Computed values

[DFT-r2SCAN] orthorhombic NaLiLu2F8 in Cmcm: energy spacing of the two uppermost valence bands = 0.00 eV
[DFT-r2SCAN] La2Pt3Ga4Al in P-4m2: 450 nm reflectance = 49 %, 550 nm reflectance = 50 %, 633 nm reflectance = 56 %, 650 nm reflectance = 57 %
[DFT-r2SCAN] cubic PdP2 in Pa-3: shortest P–P bond length = 2.17 Å, Pd–P nearest-neighbor distance = 2.41 Å
[r²SCAN+U] monoclinic Li4MnTiO6 in C2: ΔH_f = -2.53 eV/atom
[DFT-r2SCAN] Nd2Co3Ge5 in Ibam: Nd 5d electron count per atom (filled states) = 2.4, mean energy of the filled neodymium 5d states measured from the Fermi level = -2.84 eV, Co 3d electron count per atom (filled states) = 8.0, mean energy of the filled cobalt 3d states measured from the Fermi level = -1.60 eV, Ge 4s electron count per atom (filled states) = 1.4, mean energy of the filled germanium 4s states measured from the Fermi level = -8.82 eV
[DFT-r2SCAN] SrRhGa in P4/nmm: bulk modulus B_0 = 41 GPa
[DFT-r2SCAN] cubic V6RhCu in Pm-3 (remark: metallic, and in good metals electrons carry most of the heat): bulk/shear modulus ratio = 2.21, longitudinal sound velocity = 6.78 km/s, speed of sound (transverse waves) = 3.60 km/s, v_m = 4.03 km/s, characteristic Debye temperature Θ = 509 K, κ_min = 1.4 W/mK
[r²SCAN+rVV10] orthorhombic InSe in Pmmn: absorptive part of the interband relative permittivity at 3 eV = 11, absorptive part of the interband relative permittivity at 5 eV = 8.7